Calculated properties

Crystal & Space group & Case & Theory & Remark & Result \\
\hline
h-ZrRuP & P-62m & +1% biaxial strain in the (11-20) plane & DFT (r2SCAN) & - & E_strain 3.378 meV/atom; average in-plane normal stress (+ tensile, − compressive) 3.574 GPa \\
tetragonal YFeGa & P4/nmm & -1% isotropic strain within the (110) plane & PET-OMAD-S (machine-learned potential) & - & E_strain 2.062 meV/atom; average in-plane normal stress (+ tensile, − compressive) -1.834 GPa \\
monoclinic RuAg2O2F4 & C2/m & -3% isotropic strain within the (010) plane & PET-OMat-S (machine-learned potential) & doubtful: it relaxed to a cell whose proportions differ from the given one's by over 8% & E_strain 1.548 meV/atom; average in-plane normal stress (+ tensile, − compressive) -0.469 GPa \\
monoclinic Sr2WTiO6 & C2/m & [100] axis strained uniaxially by -2.4% & SevenNet-l3i5 (machine-learned potential) & - & E_strain 3.090 meV/atom; stress along the uniaxial loading direction (positive for tension) -2.999 GPa \\
Y6As2Sb3Bi & C2/m & -1.5% biaxial strain in the (001) plane, other dimensions held & PET-OMAD-S (machine-learned potential) & - & E_strain 6.025 meV/atom; average in-plane normal stress (+ tensile, − compressive) -2.473 GPa \\
monoclinic Co3GaAl2In & C2/m & -1.5% isotropic strain within the (001) plane & PET-OMat-S (machine-learned potential) & - & E_strain 5.567 meV/atom; average in-plane normal stress (+ tensile, − compressive) -4.396 GPa \\
β-Ge3N4 & P63/m & [1-100]–[11-20] shear strain: +2.4% & MACE-MPA-0+D3(BJ) (machine-learned potential) & - & E_strain 0.956 meV/atom; shearing stress (τ) 1.132 GPa \\
FePt6Ni & P4/mmm & +1.5% biaxial strain in the (001) plane & EAM (force field) & - & E_strain 4.683 meV/atom; average in-plane normal stress (+ tensile, − compressive) 3.514 GPa \\
monoclinic Sr4Ni3PdIn4 & Pm & +1% isotropic strain within the (010) plane & SevenNet-l3i5 (machine-learned potential) & - & E_strain 0.615 meV/atom; average in-plane normal stress (+ tensile, − compressive) 0.404 GPa \\
orthorhombic CH2ClI & Pna21 & -0.5% isotropic strain within the (001) plane & PET-OMat-S+D3(BJ) (machine-learned potential) & - & E_strain 0.035 meV/atom; average in-plane normal stress (+ tensile, − compressive) -0.055 GPa \\
zinc-blende Si0.5Sn0.5 & - & +1.5% equibiaxial strain in (111), other strain components zero & PET-OMat-S (machine-learned potential) & - & E_strain 5.121 meV/atom; average in-plane normal stress (+ tensile, − compressive) 1.851 GPa \\
Np & P4/nmm & +3.6% biaxial strain in the (001) plane, other dimensions held & SevenNet-l3i5 (machine-learned potential) & - & E_strain 60.59 meV/atom; average in-plane normal stress (+ tensile, − compressive) 12.57 GPa \\
Te2Se & P63mc & +3% uniaxial strain along [0001] & MACE-MPA-0+D3(BJ) (machine-learned potential) & doubtful: it relaxed to a cell whose proportions differ from the given one's by over 8% & E_strain 1.403 meV/atom; stress along the uniaxial loading direction (positive for tension) 0.530 GPa \\
triclinic Ag2Mo2O7 & - & -2% isotropic strain within the (100) plane & DFT (PBEsol) & - & E_strain 2.494 meV/atom; average in-plane normal stress (+ tensile, − compressive) -1.560 GPa \\
monoclinic FeIr4 & C2/m & -1% isotropic strain within the (001) plane & PET-OMat-S (machine-learned potential) & - & E_strain 5.138 meV/atom; average in-plane normal stress (+ tensile, − compressive) -6.335 GPa \\
orthorhombic In3PAs2 & Imm2 & -1.6% isotropic strain within the (001) plane & DFT (PBEsol) & - & E_strain 3.540 meV/atom; average in-plane normal stress (+ tensile, − compressive) -1.312 GPa \\
SiBi4Te7 & P-3m1 & +1.5% biaxial strain in the (0001) plane & GFN1-xTB (tight binding) & - & E_strain 0.609 meV/atom; average in-plane normal stress (+ tensile, − compressive) 0.227 GPa \\
rhombohedral Ru3PtAl4 & R-3m & +1.5% isotropic strain within the (0001) plane & DFT (r2SCAN) & doubtful & E_strain 7.867 meV/atom \\
hexagonal W3Se2Te4 & P-6m2 & -1% isotropic strain within the (0001) plane & r2SCAN+rVV10 & - & E_strain 2.892 meV/atom; average in-plane normal stress (+ tensile, − compressive) -1.855 GPa \\
cubic CaH2 & Fm-3m & +1% equibiaxial strain in (001), other strain components zero & LAK & - & E_strain 1.320 meV/atom; average in-plane normal stress (+ tensile, − compressive) 1.249 GPa \\
rhombohedral In7PAs4Sb2 & R3m & +1.5% isotropic strain within the (10-10) plane & DFT (PBEsol) & - & E_strain 3.589 meV/atom; average in-plane normal stress (+ tensile, − compressive) 1.337 GPa \\
tetragonal CaRuCuSi2 & I-4m2 & -1.5% equibiaxial strain in (001), other strain components zero & DFT (PBEsol) & doubtful & E_strain 5.722 meV/atom \\
tetragonal VMoNi8 & P4/m & [100] axis strained uniaxially by -1.6% & PET-OMat-S (machine-learned potential) & - & E_strain 1.521 meV/atom; stress along the uniaxial loading direction (positive for tension) -2.607 GPa \\
Mn4N & Pm-3m & -0.8% uniaxial strain along [111] & hybrid DFT (HSE06) & doubtful & E_strain 0.524 meV/atom; stress along the uniaxial loading direction (positive for tension) -1.349 GPa \\